Relaxed structures from a DFT study of interstitial H near the interface of amorphous Al2O3 on monolayer WSe2

They can include metastable forms and reference structures, such as a clean host or a free molecule. Learned potentials proposed many of the starting structures, and made any amorphous part.

A periodic cell (Al64H9O100Se32W16, net moment 1 μB), relaxed in HSE06+D3(BJ):
221
Lattice="13.1978 0 0 0 11.4296 0 0 0 19.3007" pbc="T T T"
Se 3.998 6.751 1.54
Se 7.309 6.754 1.545
Se 5.64 9.64 1.524
Se 8.954 9.653 1.545
Se 0.718 1.047 1.615
Se 3.992 1.066 1.564
Se 7.305 1.077 1.556
Se 10.61 1.069 1.596
Se 2.341 3.907 1.578
Se 5.648 3.907 1.569
Se 8.948 3.927 1.601
Se 12.243 3.939 1.632
Se 0.69 6.771 1.587
Se 10.603 6.788 1.599
Se 2.342 9.637 1.552
Se 12.252 9.647 1.572
W 2.369 0.098 3.232
W 5.652 0.11 3.199
W 8.94 0.113 3.214
W 12.253 0.104 3.247
W 3.997 2.964 3.229
W 7.296 2.965 3.233
W 2.361 5.814 3.218
W 5.652 5.821 3.208
W 8.947 5.833 3.237
W 0.703 8.689 3.22
W 4.003 8.666 3.179
W 7.288 8.678 3.173
W 10.604 8.692 3.228
W 0.71 2.966 3.258
W 10.591 2.968 3.256
W 12.241 5.836 3.261
Se 5.641 9.624 4.828
Se 8.916 9.625 4.838
Se 0.717 1.049 4.889
Se 10.582 1.047 4.891
Se 4.019 1.054 4.877
Se 7.289 1.053 4.873
Se 2.362 3.922 4.899
Se 5.646 3.925 4.879
Se 8.932 3.923 4.897
Se 12.247 3.921 4.913
Se 0.72 6.783 4.868
Se 4.011 6.777 4.852
Se 7.285 6.798 4.86
Se 10.586 6.801 4.9
Se 2.381 9.607 4.853
Se 12.253 9.631 4.887
H 1.388 7.436 7.053
H 1.712 11.104 7.146
H 9.537 6.185 7.464
O 12.331 0.542 7.707
H 7.429 8.441 7.766
O 6.954 9.283 7.819
O 9.707 10.223 7.8
O 1.476 10.488 7.843
O 1.397 2.173 7.939
O 9.448 5.373 7.96
O 1.323 7.545 8.012
Al 10.624 0.349 8.105
O 4.218 7.437 8.138
O 6.86 6.055 8.161
O 6.612 0.381 8.336
O 9.098 1.082 8.257
O 7.063 3.322 8.345
O 4.283 1.868 8.421
O 11.665 3.199 8.369
O 12.014 5.971 8.361
O 12.134 8.922 8.371
Al 8.028 10.821 8.405
Al 12.967 2.124 8.475
O 4.387 4.662 8.546
Al 5.31 8.867 8.522
O 4.221 10.238 8.63
Al 13 10.515 8.613
Al 5.37 3.229 8.73
Al 7.934 4.894 8.836
Al 12.864 7.342 8.754
Al 10.916 4.695 8.852
Al 5.359 6.235 8.915
Al 5.05 0.349 9.009
Al 2.608 1.952 9.095
Al 8.25 2.276 9.142
Al 2.727 7.261 9.064
Al 10.569 9.39 9.084
Al 2.444 10.22 9.385
O 9.304 3.645 9.562
O 11.354 10.973 9.673
O 2.305 5.78 9.883
O 5.921 7.947 9.852
O 9.763 8.15 9.917
O 2.704 0.418 10.032
O 0.721 10.026 10.046
O 8.362 10.412 10.138
O 13.144 1.671 10.243
Al 3.597 4.543 10.207
O 2.875 8.609 10.225
O 2.463 3.122 10.443
O 5.268 3.308 10.548
O 0.115 7.357 10.496
O 7.721 1.662 10.673
O 7.583 4.95 10.679
O 10.63 5.441 10.676
O 4.904 5.839 10.663
O 5.093 0.55 10.752
Al 1.002 5.904 11.141
Al 11.947 0.659 11.17
Al 8.528 8.896 11.158
O 0.05 4.385 11.279
Al 9.218 4.377 11.262
Al 10.684 7.188 11.311
Al 13.174 9.142 11.396
Al 8.549 0.211 11.478
Al 0.895 2.723 11.515
Al 5.746 7.598 11.526
Al 6.134 1.727 11.575
Al 6.005 4.672 11.598
Al 3.51 0.536 11.677
O 10.229 0.862 11.671
O 11.455 8.788 11.728
O 9.073 7.386 12.008
Al 2.983 8.6 12.016
O 6.899 8.857 12.05
O 10.423 3.408 12.18
Al 11.713 4.65 12.187
O 12.625 10.765 12.258
O 3.59 10.288 12.412
O 2.01 6.131 12.503
O 9.071 10.024 12.517
O 7.06 0.352 12.591
O 1.859 0.94 12.55
O 6.426 6.285 12.65
O 4.37 7.721 12.642
O 1.303 8.795 12.56
O 12.546 1.778 12.653
O 6.587 3.208 12.651
O 11.662 6.4 12.671
O 4.3 1.811 12.808
O 4.509 4.691 13.03
O 1.785 3.385 13.071
O 8.718 5.032 13.132
Al 10.832 9.938 13.087
Al 10.581 1.854 13.235
Al 8.082 6.674 13.177
Al 0.309 0.442 13.484
Al 7.362 9.594 13.636
Al 2.63 5.033 13.72
O 8.72 2.128 13.799
O 12.212 4.216 13.839
Al 4.989 6.387 13.809
Al 2.73 1.895 13.892
Al 5.189 3.138 13.92
Al 7.927 3.686 13.883
O 10.81 0.022 14.052
Al 3.939 10.32 14.139
Al 7.509 0.921 14.181
Al 11.809 7.003 14.297
Al 1.176 8.911 14.296
Al 0.478 3.486 14.379
O 7.881 7.964 14.365
O 10.982 8.623 14.381
O 5.569 9.901 14.615
O 0.492 10.487 14.709
O 3.562 6.121 14.835
O 2.875 9.041 14.841
O 3.319 0.399 14.864
O 6.135 1.747 14.934
O 0.93 1.797 14.856
O 6.548 4.24 14.856
O 0.213 7.584 14.947
O 7.911 10.798 14.851
O 10.979 2.256 14.991
O 3.655 3.138 14.95
O 1.406 4.84 15.037
Al 11.209 3.999 15.329
O 11.104 5.886 15.485
O 5.843 6.871 15.451
Al 10.632 0.582 15.735
O 9.424 4.122 15.939
Al 7.559 7.577 16.1
Al 10.57 8.879 16.118
O 12.81 3.55 16.245
Al 4.397 6.37 16.342
O 8.97 1.141 16.44
Al 5.774 10.104 16.386
O 12.242 0.453 16.54
O 9.411 7.648 16.53
O 9.943 10.415 16.512
Al 0.196 10.514 16.531
Al 3.209 0.47 16.633
Al 0.261 1.788 16.649
Al 6.625 4.647 16.55
Al 8.248 10.848 16.633
Al 6.079 1.714 16.705
Al 3.624 3.432 16.708
Al 0.896 4.761 16.71
Al 9.658 5.877 16.677
Al 3.034 8.909 16.654
Al 0.193 7.75 16.766
O 7.151 9.142 16.841
O 7.772 5.92 16.88
O 12.159 9.008 16.889
O 4.068 10.336 16.948
Al 8.969 2.768 17.022
O 4.853 4.737 16.989
O 1.348 9.116 16.997
O 6.578 0.103 17.09
O 1.505 0.453 17.076
O 4.325 1.821 17.155
O 7.154 3.053 17.253
O 3.74 7.548 17.347
O 2.048 3.608 17.364
O 0.38 6.213 17.464
O 10.219 2.837 18.24
O 10.485 5.446 18.17
H 11.397 5.749 18.208
H 11.758 2.332 18.336
O 12.752 2.13 18.388
H 10.399 3.796 18.396
H 8.546 10.501 18.844
H 13.149 2.84 18.903

A periodic cell (Al64H9O100Se32W16, charge -1), relaxed in HSE06+D3(BJ):
221
Lattice="13.1978 0 0 0 11.4296 0 0 0 19.3007" pbc="T T T"
Se 4.013 6.717 1.545
Se 5.662 9.601 1.537
Se 0.725 1.018 1.604
Se 4.007 1.03 1.565
Se 7.32 1.036 1.565
Se 10.616 1.03 1.601
Se 2.355 3.874 1.578
Se 5.664 3.873 1.575
Se 8.96 3.892 1.606
Se 12.253 3.908 1.637
Se 0.702 6.736 1.586
Se 7.323 6.723 1.559
Se 10.612 6.752 1.602
Se 2.354 9.599 1.553
Se 8.971 9.6 1.561
Se 12.257 9.607 1.577
W 2.377 0.065 3.228
W 5.663 0.074 3.206
W 8.953 0.07 3.227
W 12.267 0.07 3.246
W 4.009 2.929 3.231
W 7.311 2.928 3.239
W 2.373 5.779 3.22
W 5.665 5.785 3.217
W 8.96 5.795 3.248
W 4.014 8.632 3.185
W 7.305 8.64 3.195
W 0.715 8.652 3.222
W 10.611 8.654 3.239
W 0.723 2.931 3.256
W 10.603 2.932 3.261
W 12.255 5.804 3.265
Se 5.649 9.59 4.838
Se 0.73 1.016 4.887
Se 4.025 1.018 4.878
Se 7.3 1.016 4.88
Se 10.599 1.011 4.894
Se 2.373 3.887 4.9
Se 5.657 3.886 4.884
Se 8.947 3.883 4.906
Se 12.262 3.886 4.913
Se 0.734 6.748 4.874
Se 4.02 6.742 4.859
Se 7.298 6.756 4.874
Se 10.601 6.762 4.907
Se 2.389 9.577 4.856
Se 8.931 9.587 4.858
Se 12.268 9.598 4.89
H 1.451 7.507 7.076
H 1.697 11.21 7.218
H 9.559 6.228 7.463
O 12.331 0.555 7.711
H 7.421 8.418 7.786
O 6.953 9.267 7.801
O 9.709 10.215 7.808
O 1.413 2.159 7.939
O 1.482 10.524 7.857
O 9.469 5.411 7.95
O 1.362 7.59 8.033
Al 10.626 0.337 8.102
O 9.108 1.096 8.205
O 6.878 6.093 8.161
O 4.235 7.457 8.171
O 6.593 0.367 8.276
O 7.089 3.35 8.32
O 4.29 1.885 8.413
O 11.702 3.243 8.363
O 12.038 6.004 8.359
O 12.147 8.935 8.38
Al 8.014 10.816 8.387
Al 12.978 2.138 8.476
O 4.413 4.676 8.536
Al 5.326 8.884 8.551
O 4.223 10.246 8.642
Al 13.006 10.532 8.635
Al 5.393 3.24 8.713
Al 7.954 4.926 8.829
Al 12.898 7.366 8.765
Al 10.938 4.731 8.853
Al 5.375 6.245 8.919
Al 5.055 0.362 9.002
Al 2.619 1.962 9.108
Al 8.301 2.312 9.1
Al 2.748 7.285 9.111
Al 10.576 9.388 9.1
Al 2.455 10.233 9.406
O 9.335 3.682 9.541
O 11.356 10.977 9.673
O 2.332 5.777 9.877
O 5.955 7.983 9.885
O 9.761 8.165 9.945
O 2.717 0.429 10.047
O 0.737 10.03 10.059
O 8.305 10.419 10.108
O 13.158 1.67 10.231
Al 3.625 4.543 10.211
O 2.903 8.632 10.271
O 2.476 3.133 10.449
O 5.288 3.323 10.524
O 0.183 7.364 10.49
O 7.757 1.678 10.604
O 5.102 0.584 10.742
O 7.597 4.966 10.665
O 10.637 5.477 10.672
O 4.925 5.855 10.656
Al 1.026 5.894 11.131
Al 11.952 0.679 11.166
Al 8.533 8.944 11.194
O 0.057 4.388 11.269
Al 9.229 4.401 11.26
Al 10.679 7.207 11.338
Al 8.589 0.217 11.449
Al 0.02 9.137 11.418
Al 6.201 1.74 11.526
Al 0.894 2.712 11.538
Al 5.759 7.61 11.55
O 10.246 0.95 11.614
Al 6.019 4.675 11.597
Al 3.527 0.557 11.697
O 11.518 8.761 11.73
O 9.078 7.428 12.054
Al 3.011 8.623 12.072
O 6.898 8.888 12.12
O 10.434 3.445 12.173
Al 11.73 4.67 12.189
O 12.62 10.776 12.255
O 9.223 10.101 12.368
O 7.073 0.413 12.521
O 1.841 0.965 12.546
O 2.02 6.129 12.494
O 3.612 10.317 12.462
O 12.549 1.795 12.632
O 6.604 3.209 12.623
O 6.441 6.286 12.649
O 1.327 8.813 12.604
O 11.665 6.408 12.687
O 4.397 7.721 12.672
O 4.263 1.825 12.821
O 4.528 4.674 12.986
O 1.771 3.404 13.087
O 8.719 5.038 13.116
Al 10.875 9.952 13.062
Al 10.581 1.877 13.211
Al 8.088 6.674 13.195
Al 0.291 0.461 13.495
Al 2.616 5.035 13.722
O 8.729 2.135 13.755
O 12.215 4.213 13.832
Al 5.017 6.326 13.825
Al 7.095 9.497 13.793
Al 2.712 1.914 13.902
Al 5.185 3.122 13.894
Al 7.942 3.693 13.892
O 10.819 0.045 14.026
Al 7.514 0.921 14.125
Al 3.902 10.357 14.21
Al 11.81 7.025 14.314
Al 0.474 3.514 14.408
O 7.791 7.914 14.415
O 10.974 8.643 14.386
Al 1.191 8.933 14.354
O 5.521 9.903 14.698
O 0.478 10.513 14.714
O 7.913 10.762 14.715
O 6.528 4.24 14.815
O 3.569 6.111 14.784
O 3.267 0.435 14.899
O 6.126 1.73 14.886
O 0.886 1.815 14.854
O 3.64 3.173 14.941
O 2.884 9.054 14.885
O 10.964 2.265 14.982
O 0.208 7.603 14.975
O 1.391 4.876 15.053
Al 11.186 4.006 15.303
O 11.064 5.874 15.445
O 5.834 6.717 15.546
Al 10.579 0.585 15.705
O 9.369 4.114 15.863
Al 10.56 8.904 16.13
O 12.787 3.576 16.245
Al 7.571 7.557 16.17
O 8.861 1.138 16.322
Al 4.253 6.381 16.366
O 12.175 0.457 16.53
Al 6.537 4.73 16.496
O 9.425 7.635 16.533
O 9.873 10.431 16.507
Al 0.172 10.542 16.542
Al 8.15 10.813 16.485
Al 0.167 1.81 16.641
Al 5.621 9.928 16.58
Al 3.115 0.518 16.676
Al 6.022 1.678 16.659
Al 3.588 3.46 16.711
Al 0.871 4.817 16.731
Al 9.654 5.857 16.663
Al 3.083 8.854 16.741
Al 0.226 7.783 16.806
H 4.893 8.46 16.793
O 7.241 9.18 16.821
Al 8.86 2.765 16.939
O 7.787 5.898 16.924
O 12.147 9.032 16.9
O 4.791 4.757 17.009
O 1.341 9.187 16.992
O 6.507 0.047 17.054
O 1.409 0.53 17.103
O 4.281 1.851 17.146
O 3.907 10.443 17.096
O 7.069 3.066 17.183
O 3.08 7.209 17.285
O 2.019 3.66 17.382
O 0.191 6.212 17.477
O 10.517 5.386 18.123
H 11.439 5.675 18.101
O 10.086 2.8 18.187
H 11.632 2.304 18.311
H 10.307 3.753 18.338
O 12.629 2.138 18.384
H 12.984 2.888 18.874

A periodic cell (Al64H9O100Se32W16, charge -1), relaxed in HSE06+D3(BJ):
221
Lattice="13.1978 0 0 0 11.4296 0 0 0 19.3007" pbc="T T T"
Se 0.508 0.711 1.64
Se 3.803 0.721 1.613
Se 7.107 0.728 1.616
Se 10.398 0.732 1.635
Se 2.145 3.573 1.619
Se 5.456 3.567 1.625
Se 8.744 3.584 1.649
Se 0.482 6.429 1.626
Se 3.801 6.416 1.594
Se 7.109 6.425 1.612
Se 2.144 9.287 1.604
Se 5.454 9.296 1.595
Se 8.755 9.298 1.608
Se 12.039 9.301 1.621
Se 12.03 3.609 1.684
Se 10.391 6.454 1.659
W 3.804 8.322 3.24
W 0.509 2.629 3.29
W 3.796 2.624 3.275
W 7.1 2.622 3.293
W 10.388 2.631 3.306
W 2.152 5.48 3.264
W 5.449 5.481 3.266
W 8.743 5.488 3.297
W 12.043 5.503 3.312
W 0.496 8.337 3.265
W 7.099 8.338 3.254
W 10.394 8.357 3.289
W 2.164 11.19 3.269
W 5.453 11.198 3.265
W 8.744 11.195 3.274
W 12.054 11.199 3.286
Se 0.522 0.718 4.915
Se 3.807 0.717 4.926
Se 7.094 0.711 4.933
Se 10.395 0.716 4.936
Se 2.157 3.587 4.936
Se 5.442 3.581 4.931
Se 0.513 6.437 4.931
Se 3.8 6.43 4.911
Se 7.084 6.447 4.924
Se 10.388 6.461 4.948
Se 2.167 9.267 4.896
Se 5.436 9.28 4.897
Se 8.729 9.287 4.917
Se 12.057 9.297 4.931
Se 8.737 3.582 4.957
Se 12.052 3.583 4.953
H 1.51 8.15 7.128
H 1.766 11.266 7.171
H 9.556 6.23 7.454
O 12.368 0.649 7.693
H 7.5 8.641 7.702
O 7.005 9.467 7.793
O 9.75 10.313 7.803
O 1.543 10.597 7.826
O 1.446 2.216 7.901
O 9.489 5.422 7.961
O 1.401 7.7 7.974
Al 10.664 0.438 8.092
O 4.295 7.594 8.106
O 6.927 6.133 8.153
O 9.15 1.177 8.294
O 12.057 6.093 8.342
O 12.2 9.034 8.347
O 6.699 0.556 8.421
O 4.326 1.988 8.423
O 11.735 3.323 8.377
O 7.073 3.396 8.376
Al 8.089 10.947 8.436
Al 13.016 2.225 8.451
O 4.412 4.834 8.47
Al 5.38 9.012 8.512
O 4.298 10.385 8.633
Al 13.055 10.631 8.609
Al 5.372 3.386 8.711
Al 12.936 7.454 8.71
Al 7.972 4.949 8.844
Al 10.971 4.809 8.851
Al 5.423 6.37 8.88
Al 2.803 7.387 9.027
Al 5.115 0.497 9.051
Al 2.646 2.062 9.084
Al 10.629 9.482 9.079
Al 8.223 2.315 9.192
Al 2.515 10.34 9.382
O 9.308 3.697 9.578
O 11.423 11.062 9.656
O 2.338 5.907 9.819
O 6.021 8.091 9.822
O 9.815 8.245 9.907
O 2.784 0.535 10.032
O 0.793 10.139 10.03
O 0.011 1.764 10.208
Al 3.642 4.674 10.16
O 2.952 8.725 10.205
O 8.42 10.508 10.155
O 2.457 3.26 10.388
O 5.164 3.539 10.496
O 0.178 7.468 10.455
O 10.664 5.543 10.645
O 4.94 6.026 10.624
O 7.602 5.037 10.669
O 5.175 0.642 10.8
O 7.768 1.699 10.758
Al 12.021 0.756 11.144
Al 1.054 6.013 11.093
O 0.09 4.504 11.24
Al 9.25 4.47 11.25
Al 8.574 8.991 11.169
Al 10.726 7.29 11.287
Al 0.043 9.237 11.367
Al 8.652 0.272 11.537
Al 0.931 2.85 11.478
Al 5.797 7.693 11.492
O 10.315 0.974 11.627
Al 6.004 4.77 11.565
Al 3.567 0.629 11.687
O 11.525 8.885 11.695
Al 6.261 1.647 11.767
O 9.124 7.476 12.002
Al 3.043 8.692 11.999
O 10.497 3.519 12.14
O 6.951 8.954 12.055
Al 11.764 4.766 12.16
O 12.702 10.866 12.226
O 2.072 6.218 12.448
O 3.641 10.377 12.398
O 1.938 1.017 12.55
O 1.359 8.879 12.534
O 9.173 10.116 12.499
O 12.643 1.895 12.612
O 6.604 3.28 12.601
O 6.466 6.375 12.621
O 11.712 6.51 12.64
O 4.427 7.821 12.625
O 7.198 0.365 12.753
O 4.38 1.875 12.821
O 1.841 3.478 13.033
O 4.554 4.787 13.005
O 8.754 5.111 13.085
Al 10.91 10.032 13.059
Al 10.643 1.978 13.181
Al 8.115 6.763 13.164
Al 0.376 0.541 13.456
O 8.796 2.227 13.688
Al 2.682 5.126 13.677
Al 7.341 9.716 13.669
Al 7.955 3.753 13.815
O 12.272 4.331 13.808
Al 5.038 6.479 13.787
Al 2.787 1.982 13.888
Al 5.253 3.227 13.908
O 10.892 0.146 13.979
Al 3.978 10.402 14.129
Al 0.528 3.577 14.338
Al 11.855 7.111 14.27
Al 1.224 9.005 14.271
Al 7.751 0.982 14.411
O 7.899 8.037 14.358
O 11.046 8.731 14.353
O 5.599 9.957 14.573
O 0.547 10.585 14.677
O 1.006 1.902 14.832
O 6.6 4.339 14.803
O 3.591 6.223 14.793
O 2.917 9.121 14.815
O 3.377 0.486 14.853
O 6.247 1.859 14.913
O 11.046 2.367 14.932
O 3.711 3.228 14.926
O 0.262 7.678 14.918
O 1.459 4.927 15.002
O 7.927 10.769 14.989
Al 11.258 4.104 15.295
O 11.15 5.991 15.446
O 5.879 6.899 15.437
Al 10.705 0.691 15.661
O 9.479 4.223 15.892
Al 7.593 7.672 16.1
Al 10.611 9.02 16.087
O 8.907 1.298 16.162
O 12.852 3.647 16.218
Al 4.413 6.447 16.312
Al 5.868 10.199 16.34
O 10.052 10.59 16.416
O 12.319 0.586 16.484
Al 6.657 4.768 16.495
O 9.47 7.767 16.514
Al 0.248 10.622 16.501
Al 3.279 0.538 16.623
Al 0.354 1.9 16.626
Al 9.709 5.983 16.642
Al 3.085 8.989 16.631
Al 6.111 1.819 16.679
Al 3.656 3.514 16.683
Al 0.933 4.86 16.671
Al 0.239 7.855 16.738
O 7.836 6.008 16.848
Al 8.98 2.863 16.938
O 7.077 9.124 16.919
O 12.21 9.117 16.858
O 4.124 10.403 16.906
Al 8.349 10.969 16.884
O 4.88 4.818 16.957
O 1.396 9.219 16.967
O 6.559 0.214 17.055
O 1.571 0.543 17.054
O 4.355 1.918 17.138
O 7.184 3.172 17.219
O 2.066 3.676 17.321
O 3.717 7.592 17.324
O 0.426 6.313 17.428
O 10.545 5.482 18.111
O 10.232 2.83 18.159
H 11.445 5.809 18.18
H 11.858 2.354 18.324
H 10.433 3.78 18.333
O 12.85 2.195 18.375
H 8.598 11.053 18.48
H 0.028 2.894 18.918
